Computed values

When a Cl atom (in CH3AlCl; bonded to Al, and to Si of the surface) of reacted AlMe2Cl (split into CH3AlCl (on Ge and Si) and CH3 (on Si)) on bare Si0.5Ge0.5(100), with buckled dimers (p(2×2)) (coverage 0.82 per nm²) is calculated with r2SCAN on r2SCAN+rVV10 geometries (remark: one random arrangement of the alloy; other products may be lower), the ground-state Bader charge of Cl is -0.79 e, the Bader charge on Cl in the core-hole state, including the charge of the hole is -0.08 e and the ΔN_Bader of the adsorbate (core-hole state minus ground state, overestimates charge transfer) is 0.35.
When a Cl atom (bonded to Ga; one of 3 alike) of intact adsorbed GaCl3 on OH-terminated α-quartz SiO2(0001) with 9.7 OH nm⁻² as geminal silanols (at a coverage of 0.70/nm²) is calculated with r2SCAN on r2SCAN+rVV10 geometries, the ground-state Bader charge of Cl is -0.58 e, the Bader charge on Cl in the core-hole state, including the charge of the hole is 0.12 e, the ΔN_Bader of the adsorbate (core-hole state minus ground state, overestimates charge transfer) is 0.09 and the spread of initial-state Cl 2p3/2 binding-energy shifts over like sites (maximum minus minimum) is 0.29 eV.